ZrNiAgAl (P-3m1, No. 164) / LDA / E_f: -0.4 eV atom⁻¹
Zn2AsBr (P-4m2) / LDA / calculated direct gap Eg,dir: 0.932 eV
Li2HgI4 (P-42m) / PET-OMAD-S (machine-learned potential) / bulk modulus B0: 11 GPa
YGaSi2O7 (C2, No. 5) / HSE06 (remark: doubtful: it includes the strain energy of another functional's geometry) / excess enthalpy over a mechanical mixture of C2/m Y2Si2O7 and C2/m Ga2Si2O7: 13.65 meV per atom